First-principles data

PBEsol predicts that Ti2NbTa3N6 (R3) has a lowest optical phonon frequency at Γ (imaginary shown as negative) of 150.0 1/cm, a phonon contribution to the basal-plane electrical resistivity at 300 K of 17.13 μΩ cm, a c-axis ρe-ph at 300 K of 34.67 μΩ cm, an electron-phonon coupling strength λ of 0.348 and an electron mean free path λ (300 K) of 6.481 nm.
r2SCAN+D3(BJ)-ATM predicts that AsP7S12 (P1) has a formation energy of -0.25 eV/atom.